Simulation summary

With DFT (LDA), we obtain for the trigonal LiCaAlF$_{6}$ (11$\bar{2}$0) surface (P312) (10.0 Å film) (remark: doubtful: it includes the strain energy of another functional's geometry) a surface formation energy of 0.90 J m-2. With DFT-PBE, we obtain for the zinc blende MgSe (1 1 0) surface (F$\bar{4}$3m) (10.5 Å film) a surface formation energy of 0.45 J m-2.